an N dangling bond (backed by three Ga) near the interface of Al2O3 on GaN(0001), 1.1 Å into the GaN from interface 2, the N face, (000-1), of GaN against Al2O3, total charge 0, reaction: N-H + H′2 → N-H′ + HH′ by r²SCAN (remark: one path at one site in one model; not checked against measurements) -> activation barrier in the forward direction 1.83 eV, reverse barrier 1.83 eV, energy of reaction (final minus initial state) 0.00 eV
carbon–platinum neutral-atom pair in isolation, for the lowest-energy unrestricted determinant found by scalar-relativistic r2SCAN -> ⟨S²⟩ at 0.5 Å 2.02, ⟨S²⟩ at 0.6 Å 2.00, ⟨S²⟩ at 0.7 Å 0.00, ⟨S²⟩ at 0.8 Å 0.00, ⟨S²⟩ at 0.9 Å 0.00, ⟨S²⟩ at 1 Å 0.00
Co native oxide surface model: wurtzite CoO(0001), 5.7 OH/nm², all bridging, MoCl5 adsorbed on a full inhibitor layer of aniline (bound by aniline + OH* → C6H6N* + H2O; 3.6 per nm²), surface cell area 1.40 nm² by optB88-vdW//r2SCAN+rVV10 (remark: not checked against measurements; includes a rearrangement of the surface; it binds more strongly between the inhibitors; the adsorbed precursor is ionized, so this holds only at about one per cell; this method nearly closes the oxide's gap) -> ΔE_ads for the molecularly adsorbed state (negative = stable) -1.82 eV
gaseous Mo(EtCp)2H2, name: bis(ethylcyclopentadienyl)dihydridomolybdenum by binary-encounter-Bethe (BEB) theory on Hartree-Fock orbitals with an ωB97M-V threshold (remark: not checked against measurements; Hartree-Fock's electronic state may differ from DFT's) -> maximum total electron-impact ionization cross section 38.9 Å², electron energy E_max at peak ionization cross section 72 eV
initially bare TiN(111), ending in Ti, after replacing 3.2 N per nm² by 3 Cl each, 0.93 nm² supercell by r2SCAN+rVV10 (remark: from a provisional projection; r2SCAN+rVV10's magnetism here may be an artefact) -> mean ICOHP per Cl-Ti bond, added Cl with 3 Ti neighbors -2.36 eV, ⟨ICOBI⟩(Cl–Ti), added Cl, CN_Ti = 3 0.36
ZrB2 [P6/mmm], W migration by the interstitial mechanism by PBEsol on r2SCAN geometries (remark: not checked against measurements; may not be converged with the cell's size; a lower path may be missing) -> highest saddle-point energy along the W diffusion path relative to bulk W 14.94 eV
the gas-phase dissociative electron attachment e⁻ + CHF2Br → CF2Br + H⁻ by ωB97M-V//ωB97X-D3(BJ) (remark: not checked against measurements) -> thermodynamic threshold (T = 0 K) 3.51 eV
clean Cu(110) surface, butanethiol adsorbed, A = 1.08 nm², P = 10 Pa by transition-state theory on optB88-vdW//r2SCAN+rVV10 (remark: not checked against measurements) -> log10 θ_mol,eq (fractional, non-reactive) at 250 °C -3.1
beta-Ga2O3, H–O complex (H_i–O_i), charge +1, on the O site with 3 Ga at 1.84 to 1.94 Å, atom: Ga with 4 O at 1.81 to 1.95 Å, 2.2 Å from the defect by r2SCAN ΔSCF (remark: such values missed their lab check, which had only other elements) -> ΔEB(Ga 2p) relative to the same site in the perfect lattice 0.74 eV, ΔEB(Ga 2p) relative to the perfect-crystal Ga site average 0.79 eV, initial-state contribution to the Ga 2p core-level shift relative to the same site in the perfect crystal 0.75 eV, final-state contribution to the Ga 2p core-level shift relative to the same site in the perfect crystal -0.01 eV
GaN(0001), with three Cl for every four top Ga atoms, etch step *GaCl + HCl(g) → *GaCl-Cl + H (on 1 N) (HCl splitting its H-Cl bond), at a site where one N atom starts bonded to Ga at 1.93, Ga at 1.94, Ga at 1.95, Ga at 1.98 Å, 1.05 nm² cell by RPBE//r2SCAN+rVV10 (remark: not checked against measurements; a higher saddle may lie on the way; a lower path may exist; the polar slab has an unscreened field; the saddle covers only a later part of the step) -> activation energy from the adsorbed state 2.98 eV, transition state energy with respect to the separated reactants 3.03 eV, overall activation energy, taken as the largest climb from any state to a later one 3.03 eV
clean W(110) surface, reaction Si2Cl6 → Si2Cl5* + Cl*, A = 1.13 nm², P = 10 Pa by transition-state theory on r2SCAN+rVV10 (remark: this method missed its lab check on sticking probabilities; a lower, reacted state exists; with estimated vibrations) -> log₁₀ of the net reaction rate per surface site (s⁻¹) at 150 °C, side reactions ignored 4.2, log₁₀ of the net reaction rate per surface site (s⁻¹) at 250 °C, side reactions ignored 4.1, log₁₀ of the net reaction rate per surface site (s⁻¹) at 350 °C, side reactions ignored 3.9, log₁₀ of the net reaction rate per surface site (s⁻¹) at 450 °C, side reactions ignored 3.5
the gas-phase reaction ZrCl3(StBu) → ZrCl3 + StBu by a collision-limit estimate on r2SCAN-D4//PBE0-D3(BJ) (remark: not checked against measurements) -> upper limit of log10 k∞ (k∞ in s⁻¹) at 200 °C -19.6, upper limit of log10 k∞ (k∞ in s⁻¹) at 300 °C -12.8, upper limit of log10 k∞ (k∞ in s⁻¹) at 400 °C -8.1
gas-phase dissociation Si(nBu)Cl2 → SiCl2 + nBu by PBE0-D3(BJ)//ωB97X-D3(BJ) (remark: not checked against measurements) -> BDE at 0 K 2.05 eV
non-crystalline silicon oxycarbide containing 9 atom % C but no H (simulation cell Si42C10O64), reaction Si-O + HF → Si-F + H-O of one molecule with one Si-O bond, representative scissile bond of 1.63 Å, attacked Si center 4-fold coordinated by O, departing O 2-fold by Si with a bond angle of 134° by r2SCAN+rVV10 (remark: the glass is a bond-switching model; the attacked bond doesn't fully break) -> ZPE of the transition state minus that of the free gas and the empty glass 0.02 eV, zero-point vibrational energy correction to the reaction energy (isolated molecule and bare glass as reactants) 0.12 eV
amorphous SiO2 with 4.1 OH per nm², reaction [C2H3O2]* + Zr(NMe2)4 → NMe2* + [C2H3O2]Zr(NMe2)3 (Zr(NMe2)4 = tetrakis(dimethylamido)zirconium) at a full inhibitor layer of acetic acid (bound by AcOH + OH* → C2H3O2* + H2O; 3.4 per nm²), 1.45 nm² cell, gas at 10 Pa by transition-state theory on ωB97M-V//r2SCAN+rVV10 (remark: not checked against measurements; one patch of a glass that a learned potential made; the slab has a lower form; with estimated vibrations) -> Arrhenius desorption energy E_des of the gaseous product, T = 250 °C 0.98 eV, common logarithm of k_des in s⁻¹ for the volatile product at 250 °C 11.7
silicon dangling bond back-bonded to three silicon atoms near the interface of SiO2 with Si(001) (model #3), 0.8 Å into the Si from interface 2, total charge +1, reaction: Si-H + H in a bond of the channel → bare Si + H2 by HSE06 (remark: one path at one site in one model; the H2 is bound to the site; the reactants have a lower arrangement; this method missed its lab check) -> activation barrier in the forward direction 0.84 eV, energy of reaction (final minus initial state) 0.47 eV